{"compound": "GaN (gallium nitride)", "system": "N_i–Mn_Ga complex, charge -1, spin 2, about Cs symmetry, nucleus: Ga with 4 N at 1.92 to 1.96 Å, 3.19 Å from the atom with the most spin, mean of 2 alike", "method": "r2SCAN on HSE06 geometries", "quadrupole coupling eQVzz/h of ⁶⁹Ga [MHz]": -13.0, "net spin on the atom (in its Voronoi cell) [electrons]": 0.008}